Computed values

- Na3DyCl6 [P21/c, no. 14], Mg(Na), Wyckoff position 2a (0, 0, 0): r2SCAN+rVV10 with HSE06 band edges (remark: further charges may be stable) no. of unpaired electrons for defect charge +1 0.00, no. of unpaired electrons for defect charge 0 1
- Sc2WO6 [P42/mnm, no. 136], W(i): r2SCAN with HSE06 band edges (remark: further charges may be stable) no. of unpaired electrons for defect charge +6 0.00, no. of unpaired electrons for defect charge +4 0.00, no. of unpaired electrons for defect charge +2 0.00, no. of unpaired electrons for defect charge +1 1, no. of unpaired electrons for defect charge 0 0.00